Relaxed structures from a DFT study of F on N's site at the threading screw (c-type) dislocation in GaN (P63mc)

They can include metastable forms and reference structures, such as a clean host or a free molecule. Learned potentials proposed many of the starting structures, and made any amorphous part.

The defect in the dipole's cell (FGa336N335, charge +2), relaxed in r2SCAN:
672
Lattice="17.5781 -19.2567 2.5678 20.6375 19.2567 -2.5087 0 0 10.3674" pbc="T T T"
N 15.378 13.296 -1.409
N 16.967 10.53 -1.35
N 23.313 10.564 -1.302
N 24.892 13.333 -1.292
N 20.14 10.55 -1.248
N 18.542 13.312 -1.2
N 21.718 13.326 -1.166
N 20.106 16.087 -0.955
N 23.285 16.096 -0.995
Ga 13.75 8.685 -0.929
Ga 26.516 8.741 -0.874
Ga 15.346 11.438 -0.815
Ga 15.345 5.941 -0.666
Ga 24.918 5.994 -0.66
Ga 16.942 8.693 -0.692
Ga 23.326 8.731 -0.662
Ga 24.921 11.484 -0.729
Ga 20.134 8.714 -0.6
Ga 18.535 11.452 -0.628
Ga 21.729 11.47 -0.6
Ga 16.931 14.197 -0.587
Ga 18.542 5.958 -0.513
Ga 21.731 5.978 -0.508
Ga 20.126 14.21 -0.468
Ga 23.319 14.225 -0.512
N 4.243 3.239 -0.252
Ga 16.955 3.208 -0.331
Ga 20.145 3.222 -0.277
Ga 23.325 3.244 -0.334
Ga 18.514 16.953 -0.25
Ga 21.702 16.964 -0.229
Ga 12.197 0.46 0.016
Ga 15.386 0.465 -0.012
Ga 18.571 0.469 0.003
Ga 21.745 0.482 0.016
Ga 24.897 0.514 -0.005
N 7.492 3.226 0.054
N 32.814 3.255 0.056
N 9.261 0.387 0.231
Ga 2.632 2.288 0.232
Ga 5.827 2.285 0.35
Ga 23.383 -2.267 0.381
Ga 34.459 2.271 0.424
N 28.257 -3.169 0.467
Ga 13.826 -2.28 0.48
N 9.052 5.944 0.494
N 31.233 5.984 0.527
Ga 26.564 -2.246 0.612
N 29.541 3.285 0.727
N 10.62 8.695 0.684
Ga 24.978 -5.025 0.776
N 8.944 -3.14 0.775
N 10.739 3.208 0.8
N 29.654 8.744 0.759
N 7.428 -5.919 0.923
Ga 12.244 -5.014 0.911
Ga 10.632 -2.238 0.936
Ga 9.05 2.381 0.866
Ga 7.394 5.026 0.867
Ga 32.923 5.132 0.906
Ga 31.293 2.818 1.032
N 12.223 5.937 0.962
N 28.029 6.009 0.956
N 13.794 8.688 1.026
Ga 26.566 -7.797 1.07
N 31.367 -3.166 1.123
Ga 8.985 7.769 1.141
N 26.474 8.751 1.081
N 15.39 11.433 1.138
Ga 10.651 -7.757 1.152
Ga 28.15 -5.019 1.173
N 24.893 11.506 1.226
N 5.808 -3.16 1.313
N 15.374 5.913 1.29
N 24.898 5.963 1.294
N 16.965 8.681 1.261
N 23.31 8.725 1.292
N 18.552 11.46 1.325
Ga 29.738 -7.809 1.431
Ga 9.062 -4.975 1.366
N 13.802 3.131 1.431
N 26.498 3.186 1.37
Ga 10.583 5.016 1.383
Ga 29.66 5.143 1.38
N 18.554 5.929 1.442
N 21.73 5.947 1.446
N 20.138 8.704 1.352
N 21.722 11.482 1.353
N 16.974 14.219 1.364
N 23.303 14.257 1.442
Ga 7.475 -7.759 1.507
N 34.505 -3.165 1.5
Ga 29.737 -2.203 1.522
Ga 12.164 7.775 1.526
N 20.134 14.237 1.485
N 16.975 3.161 1.626
N 23.336 3.184 1.622
Ga 28.098 7.85 1.572
Ga 13.757 10.52 1.632
Ga 31.322 -5.057 1.661
N 7.157 -0.369 1.658
N 28.289 0.396 1.708
N 20.158 3.177 1.679
Ga 26.516 10.587 1.725
N 18.542 16.993 1.702
N 21.707 17.003 1.725
Ga 5.873 -5.024 1.785
N 4.156 -0.389 1.802
N 32.828 -0.355 1.817
Ga 26.51 5.074 1.849
Ga 15.348 7.772 1.829
Ga 15.37 13.24 1.821
Ga 7.394 -2.249 1.885
N 1.011 -0.408 1.851
N 36.047 -0.406 1.913
N 15.416 0.392 1.944
Ga 28.103 2.318 1.919
Ga 13.752 5.02 1.86
Ga 24.922 7.823 1.861
Ga 16.952 10.516 1.88
Ga 23.33 10.566 1.928
Ga 24.925 13.328 1.937
N 29.6 -0.231 1.996
N 12.25 0.285 1.971
N 18.594 0.416 1.958
N 21.783 0.425 1.972
N 24.99 0.416 1.958
Ga 12.23 2.215 2.047
Ga 18.544 7.784 1.991
Ga 21.735 7.805 2.003
Ga 20.14 10.542 1.982
Ga 18.546 13.276 2.028
Ga 32.886 -2.312 2.139
Ga 16.95 5.035 2.091
Ga 23.329 5.063 2.094
Ga 21.733 13.302 2.063
Ga 4.246 -2.277 2.184
N 2.614 2.351 2.187
Ga 20.143 5.049 2.162
Ga 23.321 16.06 2.233
N 15.38 -16.032 2.328
N 18.601 -16.023 2.255
N 17.02 -2.337 2.276
N 20.214 -2.326 2.259
N 23.419 -2.323 2.339
Ga 8.803 0.342 2.306
Ga 15.381 2.284 2.312
Ga 24.929 2.317 2.298
N 5.801 2.38 2.299
Ga 20.13 16.036 2.272
N 13.838 -2.361 2.432
Ga 18.563 2.297 2.394
Ga 21.748 2.308 2.399
N 34.432 2.353 2.379
N 17.002 -13.288 2.513
N 20.211 -13.285 2.511
N 18.618 -5.069 2.483
N 21.816 -5.064 2.529
N 18.61 -10.547 2.609
N 17.016 -7.807 2.632
N 20.216 -7.807 2.614
N 15.422 -5.077 2.585
N 26.652 -2.343 2.588
Ga 2.599 0.462 2.588
Ga 5.715 0.475 2.581
N 13.816 -13.26 2.674
N 23.424 -13.293 2.687
N 15.413 -10.539 2.694
N 21.816 -10.548 2.681
N 23.415 -7.804 2.749
N 25.012 -5.054 2.731
Ga 13.846 -0.459 2.749
Ga 17.006 -0.454 2.697
Ga 20.183 -0.447 2.701
Ga 23.367 -0.436 2.731
Ga 34.481 0.448 2.689
Ga 37.655 0.453 2.669
Ga 31.348 0.601 2.668
Ga 17.018 -16.973 2.81
N 13.816 -7.809 2.803
Ga 26.561 -0.441 2.759
N 8.964 2.268 2.823
N 7.421 5.057 2.82
N 25.016 -10.558 2.908
N 12.205 -10.526 2.931
N 12.233 -5.086 2.863
N 10.678 -2.42 2.896
N 31.244 2.505 2.86
N 32.863 5.105 2.856
N 26.602 -7.808 3.024
Ga 18.617 -3.2 2.976
Ga 21.801 -3.193 3.011
Ga 4.204 3.212 2.974
Ga 15.434 -14.219 3.148
Ga 18.613 -14.219 3.066
Ga 21.795 -14.222 3.146
N 10.61 -7.762 3.109
N 28.201 -5.074 3.128
Ga 15.445 -3.206 3.066
Ga 10.716 -0.533 3.103
N 9.031 7.76 3.098
Ga 17.024 -11.463 3.246
Ga 20.205 -11.465 3.24
Ga 17.031 -5.954 3.205
Ga 20.209 -5.952 3.179
Ga 24.994 -3.177 3.182
Ga 15.438 -8.703 3.349
Ga 18.617 -8.709 3.258
Ga 21.798 -8.71 3.319
Ga 23.388 -5.949 3.304
N 9.008 -4.985 3.326
Ga 7.378 3.176 3.267
Ga 32.952 3.255 3.345
N 10.628 4.965 3.344
N 29.627 5.081 3.329
Ga 23.385 -11.473 3.397
Ga 13.846 -11.429 3.409
N 29.786 -7.81 3.386
Ga 13.856 -5.963 3.388
Ga 12.302 -3.234 3.364
Ga 24.972 -8.722 3.529
N 7.431 -7.745 3.464
N 29.916 -2.472 3.463
N 12.205 7.744 3.483
N 28.065 7.82 3.527
Ga 12.243 -8.682 3.584
Ga 26.551 -5.968 3.59
N 31.413 -5.094 3.608
N 13.793 10.516 3.587
Ga 10.654 -11.424 3.714
Ga 10.656 -5.919 3.732
N 5.84 -4.975 3.743
Ga 28.18 -3.251 3.681
Ga 8.98 5.917 3.719
N 26.485 10.578 3.68
N 7.425 -2.168 3.844
N 13.799 4.98 3.817
N 26.466 5.054 3.802
Ga 31.297 5.984 3.752
N 15.38 7.755 3.784
N 24.897 7.809 3.815
N 16.97 10.525 3.833
N 15.382 13.283 3.773
Ga 9.063 -8.671 3.916
Ga 28.149 -8.728 3.856
N 27.972 2.281 3.858
N 18.557 7.774 3.944
Ga 10.572 8.683 3.912
N 20.142 10.547 3.935
N 23.312 10.566 3.882
N 24.891 13.336 3.892
Ga 29.747 -5.988 4.013
Ga 9.079 -3.156 3.979
N 12.243 2.173 3.992
Ga 10.565 3.132 3.993
Ga 29.6 3.284 3.98
N 16.971 5.007 4.045
N 23.309 5.04 4.047
N 21.728 7.793 3.955
Ga 29.701 8.745 3.988
N 18.55 13.302 3.981
N 21.72 13.324 4.018
N 32.988 -2.275 4.07
N 4.249 -2.23 4.14
Ga 29.731 -0.69 4.095
N 20.144 5.024 4.115
Ga 7.476 -5.917 4.15
N 24.879 2.285 4.249
Ga 12.155 5.921 4.19
Ga 28.088 6.014 4.202
N 20.111 16.082 4.228
N 23.286 16.097 4.189
N 15.386 2.244 4.265
N 18.563 2.262 4.348
Ga 13.75 8.682 4.255
Ga 26.511 8.751 4.313
Ga 31.389 -3.323 4.359
N 21.733 2.274 4.352
Ga 15.347 11.429 4.369
Ga 5.894 -3.169 4.538
N 2.638 0.502 4.54
N 5.843 0.536 4.513
Ga 15.345 5.94 4.517
Ga 24.911 6 4.525
Ga 16.942 8.69 4.491
Ga 23.324 8.734 4.523
Ga 24.92 11.487 4.456
N 34.495 0.482 4.64
N 37.666 0.491 4.622
Ga 26.486 3.271 4.604
Ga 20.134 8.712 4.583
Ga 18.538 11.446 4.555
Ga 21.729 11.47 4.584
Ga 16.939 14.179 4.591
Ga 34.532 -3.249 4.724
N 13.777 -0.508 4.705
N 16.981 -0.491 4.651
N 20.163 -0.483 4.655
N 23.319 -0.479 4.683
N 26.403 -0.479 4.715
N 31.322 0.397 4.651
Ga 13.744 3.194 4.654
Ga 18.541 5.957 4.671
Ga 21.729 5.979 4.676
Ga 20.128 14.206 4.715
Ga 23.319 14.225 4.672
N 16.999 -16.916 4.766
N 18.603 -3.226 4.931
Ga 7.505 -0.4 4.898
Ga 28.004 0.515 4.91
N 4.245 3.239 4.931
Ga 16.953 3.208 4.853
Ga 20.141 3.223 4.907
Ga 23.317 3.247 4.85
Ga 18.519 16.944 4.931
N 18.602 -14.175 5.02
N 15.395 -3.229 5.022
N 21.808 -3.224 4.967
Ga 32.916 -0.535 5.036
Ga 4.256 -0.448 5.036
Ga 21.704 16.963 4.954
N 15.404 -14.177 5.102
N 21.799 -14.168 5.098
N 20.214 -5.964 5.133
N 25.016 -3.223 5.142
Ga 1.058 -0.463 5.079
Ga 36.093 -0.485 5.141
N 10.462 -0.404 5.084
N 17.007 -11.439 5.2
N 20.208 -11.439 5.193
N 18.611 -8.702 5.211
N 17.008 -5.962 5.158
Ga 12.197 0.461 5.199
Ga 15.385 0.465 5.172
Ga 18.568 0.469 5.186
Ga 21.735 0.482 5.199
Ga 24.873 0.515 5.181
N 7.493 3.226 5.237
N 15.408 -8.695 5.303
N 21.815 -8.707 5.273
N 13.797 -5.955 5.344
N 23.419 -5.968 5.26
N 12.166 -3.201 5.327
N 32.856 3.245 5.277
N 23.409 -11.454 5.351
N 13.81 -11.425 5.363
N 9.261 0.387 5.415
Ga 2.636 2.287 5.416
Ga 18.608 -16.048 5.484
N 12.2 -8.689 5.54
N 25.012 -8.727 5.485
N 26.61 -5.977 5.549
Ga 17.008 -2.282 5.505
Ga 20.194 -2.279 5.487
Ga 5.828 2.285 5.534
Ga 15.435 -16.052 5.552
N 28.225 -3.211 5.641
Ga 23.377 -2.268 5.563
Ga 34.494 2.253 5.607
Ga 17.023 -13.294 5.744
Ga 20.199 -13.294 5.741
N 10.611 -11.443 5.668
N 10.59 -5.925 5.691
Ga 18.613 -5.032 5.713
Ga 13.825 -2.279 5.664
N 9.052 5.942 5.678
N 31.244 5.977 5.707
Ga 18.614 -10.539 5.84
N 28.197 -8.739 5.813
Ga 20.207 -7.787 5.845
Ga 15.429 -5.031 5.816
Ga 21.797 -5.032 5.758
Ga 26.549 -2.253 5.791
Ga 13.86 -13.266 5.919
Ga 23.378 -13.306 5.913
Ga 15.437 -10.528 5.928
Ga 21.795 -10.545 5.91
N 9.02 -8.685 5.872
Ga 17.024 -7.782 5.864
Ga 31.294 2.327 5.872
N 29.619 3.232 5.916
N 10.62 8.692 5.868
N 29.66 8.739 5.943
Ga 13.838 -7.776 6.034
Ga 23.389 -7.794 5.977
N 29.79 -5.972 5.971
Ga 24.973 -5.031 5.958
N 8.944 -3.138 5.959
N 10.739 3.207 5.984
Ga 24.977 -10.566 6.136
N 7.427 -5.916 6.106
Ga 12.244 -5.012 6.095
Ga 10.633 -2.237 6.12
Ga 9.05 2.381 6.05
Ga 7.394 5.026 6.051
Ga 32.897 5.063 6.094
N 12.223 5.935 6.146
Ga 12.246 -10.52 6.161
N 28.072 5.974 6.155
N 13.794 8.684 6.21
Ga 10.651 -7.753 6.337
Ga 26.561 -7.808 6.252
Ga 28.133 -5.053 6.348
N 31.383 -3.198 6.292
Ga 8.985 7.767 6.325
N 26.486 8.738 6.268
N 15.391 11.426 6.322
N 16.966 8.678 6.445
N 24.897 11.501 6.411
Ga 9.062 -4.973 6.55
N 5.808 -3.158 6.497
N 15.374 5.912 6.474
N 24.909 5.956 6.479
N 20.141 8.702 6.537
N 23.315 8.722 6.476
N 18.555 11.454 6.509
N 21.724 11.48 6.537
N 16.978 14.201 6.546
Ga 29.738 -7.817 6.613
Ga 29.693 -2.339 6.646
N 13.802 3.13 6.615
N 26.514 3.172 6.558
Ga 10.583 5.016 6.567
Ga 29.72 5.064 6.556
N 18.555 5.928 6.626
N 21.734 5.946 6.631
N 23.304 14.256 6.626
Ga 7.474 -7.755 6.691
N 34.523 -3.193 6.682
Ga 12.164 7.773 6.71
N 20.133 14.236 6.669
Ga 31.327 -5.077 6.842
N 7.158 -0.368 6.842
N 16.976 3.16 6.81
N 23.34 3.184 6.807
Ga 28.114 7.826 6.754
Ga 13.758 10.516 6.817
N 28.231 0.362 6.886
N 20.158 3.176 6.863
Ga 26.521 10.579 6.909
N 18.536 16.991 6.888
N 21.705 17.004 6.909
Ga 5.873 -5.022 6.969
N 1.014 -0.409 7.035
N 4.157 -0.388 6.986
N 32.888 -0.437 7.017
Ga 13.752 5.019 7.044
Ga 26.528 5.064 7.027
Ga 15.349 7.77 7.013
Ga 24.929 7.818 7.044
Ga 15.371 13.231 7.007
Ga 7.395 -2.248 7.069
N 36.055 -0.418 7.102
N 15.415 0.391 7.128
N 18.592 0.416 7.142
N 24.971 0.418 7.144
Ga 28.141 2.303 7.066
Ga 16.953 10.512 7.065
Ga 23.333 10.563 7.112
Ga 24.927 13.325 7.12
N 29.488 -0.374 7.182
N 12.25 0.285 7.155
N 21.777 0.425 7.156
Ga 12.23 2.215 7.232
Ga 18.546 7.783 7.175
Ga 21.738 7.804 7.187
Ga 20.143 10.539 7.167
Ga 18.551 13.268 7.214
Ga 21.734 13.301 7.247
Ga 32.908 -2.355 7.299
Ga 16.951 5.035 7.275
Ga 20.145 5.048 7.346
Ga 23.335 5.062 7.278
N 18.608 -16.022 7.439
Ga 4.247 -2.276 7.368
N 20.212 -2.326 7.443
N 2.614 2.351 7.372
Ga 23.32 16.059 7.416
N 15.399 -16.028 7.508
N 17.019 -2.337 7.46
N 23.414 -2.323 7.523
Ga 8.803 0.343 7.49
Ga 31.27 0.395 7.52
Ga 15.382 2.284 7.496
Ga 24.935 2.318 7.482
N 5.801 2.381 7.483
Ga 20.13 16.036 7.457
N 13.838 -2.362 7.616
Ga 18.564 2.297 7.578
Ga 21.749 2.308 7.583
N 34.44 2.323 7.565
N 17.002 -13.287 7.698
N 20.211 -13.285 7.695
N 18.617 -5.07 7.667
N 21.814 -5.064 7.713
N 18.61 -10.547 7.793
N 17.014 -7.809 7.817
N 20.214 -7.807 7.798
N 15.421 -5.078 7.769
N 26.644 -2.344 7.772
Ga 37.656 0.45 7.847
Ga 2.6 0.462 7.771
Ga 5.715 0.475 7.765
N 13.803 -13.276 7.872
N 23.424 -13.294 7.87
N 15.409 -10.544 7.881
N 21.816 -10.549 7.864
N 23.414 -7.805 7.932
N 25.01 -5.057 7.914
Ga 13.846 -0.459 7.933
Ga 17.005 -0.454 7.881
Ga 20.18 -0.447 7.885
Ga 23.358 -0.436 7.916
Ga 26.534 -0.436 7.936
Ga 34.478 0.424 7.86
N 31.239 2.237 7.941
Ga 17.027 -16.975 7.994
N 13.815 -7.81 7.987
N 12.232 -5.087 8.047
N 8.964 2.269 8.007
N 32.841 5.04 8.045
N 7.421 5.058 8.004
N 25.015 -10.561 8.092
N 12.205 -10.528 8.116
N 10.677 -2.421 8.08
Ga 18.613 -14.219 8.25
N 26.597 -7.82 8.208
Ga 18.615 -3.201 8.16
Ga 21.798 -3.194 8.195
Ga 4.203 3.212 8.158
Ga 15.431 -14.22 8.332
Ga 21.795 -14.223 8.329
N 10.611 -7.764 8.293
N 28.188 -5.111 8.306
Ga 15.444 -3.207 8.25
Ga 10.716 -0.533 8.287
N 9.031 7.762 8.282
Ga 17.022 -11.464 8.43
Ga 20.204 -11.465 8.424
Ga 18.616 -8.709 8.442
Ga 17.029 -5.956 8.389
Ga 20.208 -5.953 8.363
Ga 24.986 -3.18 8.364
Ga 32.86 3.152 8.439
Ga 15.436 -8.707 8.534
Ga 21.796 -8.711 8.503
Ga 23.385 -5.951 8.488
N 9.009 -4.986 8.51
Ga 12.302 -3.234 8.548
Ga 7.378 3.177 8.45
N 10.628 4.966 8.528
N 29.654 5.011 8.515
Ga 23.383 -11.475 8.581
Ga 13.839 -11.446 8.594
N 29.786 -7.818 8.57
N 7.433 -7.748 8.648
Ga 13.855 -5.964 8.572
N 29.893 -2.579 8.589
Ga 24.968 -8.728 8.714
N 12.206 7.746 8.667
N 28.074 7.8 8.708
Ga 12.243 -8.686 8.768
Ga 26.538 -5.986 8.78
N 31.415 -5.107 8.794
N 13.792 10.521 8.772
Ga 10.657 -11.44 8.895
Ga 10.656 -5.921 8.916
N 5.841 -4.976 8.926
Ga 28.138 -3.311 8.876
Ga 8.98 5.918 8.903
Ga 31.297 5.957 8.929
N 26.488 10.57 8.863
Ga 28.147 -8.733 9.04
N 7.425 -2.168 9.028
N 27.993 2.258 9.029
N 13.799 4.98 9.001
N 26.472 5.041 8.98
N 15.38 7.757 8.968
N 24.9 7.804 8.998
Ga 9.065 -8.677 9.099
Ga 29.511 -0.856 9.133
Ga 29.659 3.193 9.133
N 18.557 7.775 9.128
N 21.729 7.793 9.139
Ga 10.572 8.687 9.096
Ga 29.747 -6.001 9.199
Ga 9.078 -3.157 9.163
N 12.243 2.173 9.176
Ga 10.566 3.133 9.177
N 16.971 5.007 9.229
N 23.313 5.038 9.23
Ga 29.703 8.735 9.169
Ga 7.477 -5.919 9.334
N 32.988 -2.316 9.259
N 4.248 -2.23 9.324
N 20.146 5.024 9.299
N 15.387 2.244 9.449
N 24.891 2.284 9.432
Ga 12.155 5.922 9.373
Ga 28.102 5.985 9.367
N 18.566 2.262 9.532
N 21.738 2.274 9.536
Ga 31.374 -3.345 9.562
F 31.38 0.017 9.586
Ga 5.894 -3.17 9.722
N 2.635 0.502 9.724
N 5.842 0.536 9.697
N 16.983 -0.491 9.835
N 20.17 -0.482 9.839
N 34.47 0.487 9.82
N 37.661 0.494 9.803
Ga 13.745 3.194 9.837
Ga 26.505 3.264 9.78
Ga 34.542 -3.281 9.911
N 13.778 -0.508 9.889
N 23.336 -0.477 9.869
N 26.454 -0.459 9.896
N 16.998 -16.919 9.951
N 18.605 -3.226 10.115
Ga 7.504 -0.401 10.081
Ga 28.043 0.567 10.13
N 18.601 -14.176 10.203
N 15.395 -3.23 10.206
N 21.813 -3.222 10.151
Ga 4.255 -0.448 10.22
N 15.402 -14.189 10.287
N 21.799 -14.168 10.282
N 17.008 -5.965 10.343
N 20.215 -5.964 10.317
N 25.027 -3.215 10.325
Ga 33.048 -0.652 10.276
Ga 1.057 -0.463 10.264
Ga 36.101 -0.482 10.324
N 10.462 -0.405 10.268
N 17.004 -11.444 10.384
N 20.207 -11.439 10.377
N 18.61 -8.703 10.395
N 23.423 -5.964 10.444
N 23.41 -11.452 10.535
N 13.802 -11.448 10.547
N 15.404 -8.703 10.487
N 21.816 -8.705 10.457
N 13.797 -5.959 10.528
N 12.166 -3.202 10.511
Ga 15.423 -16.064 10.736
Ga 18.605 -16.049 10.667
N 12.2 -8.697 10.724
N 25.016 -8.722 10.67
N 26.621 -5.962 10.738
Ga 17.009 -2.283 10.689
Ga 20.197 -2.279 10.671
Ga 17.019 -13.299 10.926
Ga 20.198 -13.295 10.924
N 10.611 -11.464 10.853
N 10.59 -5.928 10.875
Ga 18.613 -5.033 10.897
Ga 21.799 -5.031 10.942
Ga 18.611 -10.541 11.023
N 28.198 -8.735 10.997
Ga 17.022 -7.786 11.047
Ga 20.207 -7.787 11.029
Ga 15.428 -5.033 11
Ga 13.84 -13.302 11.084
Ga 23.378 -13.305 11.097
Ga 15.429 -10.54 11.108
Ga 21.795 -10.544 11.094
N 9.021 -8.693 11.055
Ga 13.836 -7.781 11.218
Ga 23.391 -7.791 11.162
N 29.791 -5.963 11.154
Ga 24.979 -10.562 11.321
Ga 12.244 -10.531 11.342
